Q: What does HSE06 give for Al5P4Sb (R3m) (+1.5% uniaxial strain along [0001])?
A: The volume is 22.3 Å3/atom.

Task: estimate the BEEF-vdW result for hexagonal RhCo$_6$Pt (P-6m2).
Answer: magnetic moment per atom 1.41 μ_B/atom

Q: What does r²SCAN give for hexagonal MnB$_2$ (P6/mmm) (on the lattice of NbB2)?
A: The magnetic moment per atom is 1.14 μ_B/atom.
In experiments on unstrained MnB2 (AlB2 type, P6/mmm), the saturation moment per atom is 0.0833 μB (bulk magnetic measurements).

Task: estimate the GW (G0W0 from r2SCAN) result for rhombohedral Pb$_4$SnSe$_2$Te$_3$ (R-3m) (+2.25% biaxial strain in the (0001) plane).
Answer: computed minimum direct band gap 0.696 eV

Q: What does r²SCAN give for orthorhombic La$_3$FeAl$_2$O$_9$ (Cmmm) (-0.8% uniaxial strain along [010])?
A: The volume is 11.2 Å3/atom.

Q: What does r²SCAN give for Ga3B3As4P2 (P3m1)?
A: The formation enthalpy is -0.08 eV per atom.

Q: What does PET-OMat-S (machine-learned potential) give for cubic CuHf (Pm-3m)?
A: The formation enthalpy is -0.10 eV per atom.

Q: What does TPSS give for trigonal TiAuB (P-3m1)?
A: The density of states N(E) averaged over approximately E$_F$ ± 0.2 eV is 0.418 states/eV per atom.

Task: estimate the r²SCAN result for tetragonal TiP (I4$_1$md).
Answer: density of states N(E) averaged over approximately E$_F$ ± 0.2 eV 0.521 states/eV per atom, mean Fermi velocity ⟨v$_F$⟩ 2.618 10⁵ m/s, spin polarization P close to the Fermi level -4.80 % and largest on-site spin moment 0.554 μB

Q: What does SevenNet-l3i5 (machine-learned potential) give for orthorhombic BaGa$_4$O$_7$ (Pmn2$_1$)?
A: The frequency of the lowest Γ-point optical mode (negative values denote imaginary frequencies) is 45.90 1/cm.

Q: What does TASK give for trigonal Sb$_3$AlN$_2$As$_2$ (P3m1) (remark: doubtful)?
A: The hole effective mass (harmonic mean over directions) is 1.091 m_e.

Q: What does AM05 give for trigonal Ni$_5$AuIn$_9$ (P31m) (remark: doubtful: it includes the strain energy of another functional's geometry)?
A: The formation enthalpy is -0.11 eV per atom.

Q: What does vdW-DF-cx give for trigonal CsPdO$_6$Br (P312) (+1.5% biaxial strain in the (11-20) plane)?
A: The energy relative to the unstrained structure is 2.119 meV per atom and the mean biaxial stress (tension positive) is 1.394 GPa.

Q: What does PBEsol give for pyrite-type MgSe$_2$?
A: The average electron effective mass is 0.61 m_e.

Q: What does r²SCAN give for tetragonal Fe$_6$Co$_2$PtNi (P4mm)?
A: The magnetic moment per atom is 2.24 μ_B/atom.

Task: estimate the HSE06+D3(BJ) result for triclinic C$_{16}$H$_{10}$ZnN$_4$O$_2$ (P-1) (remark: doubtful: the cell isn't fully relaxed).
Answer: average electron effective mass 4.87 m_e

Q: What does PBEsol give for monoclinic Pb$_6$S$_2$SeTe$_3$ (C2/m)?
A: The frequency of the lowest Γ-point optical mode (negative values denote imaginary frequencies) is 35.61 1/cm, the absorption edge at α = 10 μm⁻¹ is 1.230 eV, the optical reflectivity at a wavelength of 589 nm is 67.15 %, the real refractive index (589 nm) is 6.161, the k (589 nm) is 4.872 and the real refractive index (193 nm) is 1.311.

Q: What does HSE06 give for wurtzite-kesterite Ag$_2$ZnSiS$_4$?
A: The shortest bond length from Zn to its first coordination sphere is 2.341 Å and the longest Zn–X distance (X = first-shell neighbor) is 2.375 Å.

Task: estimate the r²SCAN result for ZrTe2 (P-3m1).
Answer: frequency of the lowest Γ-point optical mode (negative values denote imaginary frequencies) 101.8 1/cm

Q: What does r2SCAN+SOC give for trigonal NbW$_3$Se$_5$Te$_3$ (P3m1) (+3% uniaxial strain along [0001])?
A: The density of states N(E) averaged over approximately E$_F$ ± 0.4 eV is 0.263 states/eV per atom.

Q: What does PBEsol give for Ga2AlAs3 (I-4m2) (-1.2% biaxial strain in the (001) plane)?
A: The energy relative to the unstrained structure is 2.463 meV per atom and the mean biaxial stress (tension positive) is -1.397 GPa.

Q: What does PET-OMat-S (machine-learned potential) give for Y3PdMg2 (P4/mmm)?
A: The frequency of the lowest Γ-point optical mode (negative values denote imaginary frequencies) is 64.76 1/cm.

Q: What does AM05 give for AgCu2 (Cmcm) (+3% shear strain between [100] and [010])?
A: The density of states N(E) averaged over approximately E$_F$ ± 0.2 eV is 0.300 states/eV per atom.

Task: estimate the WC result for Ca2GeO4 (I4/mmm) (at 16 GPa).
Answer: computed minimum direct band gap 4.709 eV